DFT results

* Mg2RhCuO6 (space group R3), +3% uniaxial strain along [11-20], other dimensions held: SevenNet-l3i5 (machine-learned potential) energy relative to the unstrained cell 6.411 meV/atom, uniaxial stress, positive in tension 6.480 GPa
* intermetallic Pd3In (space group Pm-3m): HSE06 hybrid DFT density of states within about 0.2 eV of the Fermi level 0.417 states/eV per atom, mean Fermi velocity 6.504 10⁵ m/s
* Cd3Be2S3Te2 (space group I-4m2): PET-OMAD-S (machine-learned potential) volume 23.5 Å³/atom
* yttrium palladium zinc silicide Y2Pd3ZnSi4 (space group P-4m2), biaxial ε∥ = -1%, (001) plane: GGA-PBEsol density of states within about 0.2 eV of the Fermi level 0.312 states/eV per atom, mean in-plane stress, positive in tension -0.515 GPa
* CNNbY (space group P-6m2): TPSS (remark: doubtful: it includes the strain energy of another functional's geometry) formation energy -1.00 eV/atom
* HfTaSi4C6 (space group Cm): GGA-PBEsol calculated band gap 0.00 eV
* Cu3Au-type Cu3Pt, biaxial ε∥ = +1%, (110) plane: r2SCAN meta-GGA (remark: doubtful) mean Fermi velocity 5.614 10⁵ m/s
* rubidium potassium silver antimonide Rb3K2AgSb2 (space group R-3m): DD-RSH-CAM+SOC calculated band gap 1.49 eV
* GeInP (space group R3m): PBEsol+SOC density of states within about 0.2 eV of the Fermi level 0.308 states/eV per atom, mean Fermi velocity 7.989 10⁵ m/s
* BaMn2As2 (barium manganese arsenide) (space group I4/mmm), biaxial ε∥ = +1%, (100) plane: MACE-MPA-0 (machine-learned potential) volume 20.8 Å³/atom
* SSeSn (space group P4/mbm): DFT-LDA density of states within about 0.4 eV of the Fermi level 0.139 states/eV per atom
* AsGa5P2Sb2 (space group I-4m2): r2SCAN meta-GGA formation energy -0.33 eV/atom
* intermetallic WCo2Pt (space group I4/mmm), under 5 GPa: r2SCAN meta-GGA (remark: doubtful) magnetic moment 0.00 μB/atom
* C4F6 (space group R-3m): HSE06+D3(BJ) formation energy -1.14 eV/atom
* intermetallic Ti2Ni4SnGa (space group P4/mmm): MS1 formation energy -0.39 eV/atom
* InBiTe (space group Pnma): r2SCAN meta-GGA (remark: doubtful: it includes the strain energy of another functional's geometry) formation energy -0.31 eV/atom
* MgSiO3 post-perovskite (space group Cmcm), +1.2% uniaxial strain along [100]: GGA-PBEsol electron effective mass 0.38 m_e
* AlSb2Se (space group P-1), lattice parameters set to InSb2Se values: HSE06 hybrid DFT calculated band gap 1.01 eV
* Cd7SeTe7Zn (space group R3m): GGA-PBEsol volume 32.7 Å³/atom
* CmS2 (space group P21/m), under uniaxial strain of +1.6% in the [001] direction: HSE06 hybrid DFT calculated band gap 0.00 eV
* tantalum ruthenium germanide Ta2RuGe2 (space group P4/mbm): PET-OMat-S (machine-learned potential) shear modulus (Hill average) 83.97 GPa, Young's modulus (Hill average) 219.2 GPa, elastic constant C11 316.8 GPa, elastic constant C12 133.1 GPa, elastic constant C13 146.3 GPa, elastic constant C33 225.7 GPa
* AgAu7CuSn2 (space group Cm), -2.25% uniaxial strain along [100], other dimensions held: PET-OMat-S (machine-learned potential) energy relative to the unstrained cell 3.820 meV/atom, uniaxial stress, positive in tension -2.941 GPa
* Mg2HgZnS4 (space group Cm), +3% biaxial strain in the (010) plane: DD-RSH-CAM calculated band gap 2.64 eV
* L12 Pd3Ti, biaxial ε∥ = -2.4%, (111) plane: HSE06 hybrid DFT (remark: doubtful: the average over energy may be far from the value at the Fermi level itself, and can even change the other way) density of states within about 0.2 eV of the Fermi level 0.280 states/eV per atom, mean Fermi velocity 3.323 10⁵ m/s